| formula | space group | case | functional | remark | result |
|---|---|---|---|---|---|
| C1 Cr1 Mo1 Si2 Y2 (010) surface | No. 8 | 3.7 Å thick film | DFT-HSE06 | doubtful: it includes the strain energy of another functional's geometry | surface energy 2.0 J/m² |
| Al1 La4 O12 Y3 | No. 2 | - | DFT-r2SCAN | doubtful | mean electron mass 2.68 electron masses |
| Co3 Nb4 | No. 191 | - | DFT-PBEsol | - | elastic constant C33 437.6 GPa; elastic constant C44 81.47 GPa; highest zone-centre vibration of the computed cell 366.7 cm⁻¹; Poisson's ratio (Hill average) 0.283; longitudinal speed of sound in a polycrystal 6.423 km/s; transverse speed of sound in a polycrystal 3.534 km/s |
| Na4H8InBO8Cl2 | P-4m2 | - | DFT-r2SCAN | - | mean electron mass 0.53 electron masses |
| arsenic pentaselenide | No. 43 | substitutional iodine impurity at the selenium site (next to 1 As and 1 Se), 1/20 substitution | DFT-PBEsol | doubtful | net spin moment of the cell 0.500 μB; largest spin moment on one atom 0.139 μB |
| As2 P1 Sb3 Sc6 | No. 12 | - | WC | doubtful: it includes the strain energy of another functional's geometry | energy of mixing from Sc2AsSb and Sc2PSb in the R-3m structure 1.882 meV/atom |
| D022 NbPd3 | I4/mmm | Ta substituting for Nb, 1 in 9 | r2SCAN+SOC | - | substitution energy -0.2 eV |
| Cd3 Mg2 Se2 Te3 (100) surface | No. 119 | 4.5 Å thick film | DFT-PBEsol | - | electron affinity 3.8 eV |
| tellurium dioxide (100) surface | No. 46 | 10.4 Å thick film | LAK | doubtful: the cells may differ in a second way, such as a distortion that only some of them made, so their differences needn't come from the stated change | electron affinity 3.9 eV |
| O7 Pt2 Tl2 | No. 227 | substitutional indium impurity at the thallium site, 1/8 substitution | r2SCAN+rVV10 | - | calculated widest gap near the Fermi level 1.207 eV; calculated gap between filled and empty levels 1.207 eV |
| Ce1 Cs1 Cu1 S3 | No. 63 | - | HISS | - | calculated widest gap near the Fermi level 2.299 eV; calculated gap between filled and empty levels 2.299 eV |
| Hf2 P1 Se2 | No. 166 | - | optB88-vdW | - | density of states within about 0.4 eV of the Fermi level 0.291 states/eV per atom |